First-principles data

C₂N₂O₆S₂ (space group C2/c, #15) (at 1.5 GPa) was studied in DFT (LDA) (remark: doubtful), where its hole mass (harmonic mean over directions) equals 6.725 m_e.

In experiments on unstrained SnSe (orthorhombic, Pnma), the hole mass is 0.15 m_e (density-of-states). Within vdW-DF-C09, alpha-tin selenide (space group Pnma, #62) (-0.75% uniaxial strain along [001]) is found to have a hole mass (harmonic mean over directions) of 0.307 m_e.

Within BEEF-vdW, SBN50 (BaSrNb₄O₁₂) (space group P2/m, #10) (-1.2% biaxial strain in the (100) plane) (remark: doubtful) is found to have a hole mass (harmonic mean over directions) of 1.885 m_e.

Within r²SCAN+D3(BJ), Ba2SOCl2 (space group C2) (on the lattice of Ca2SOCl2) (remark: doubtful) is found to have a hole mass (harmonic mean over directions) of 1.674 m_e.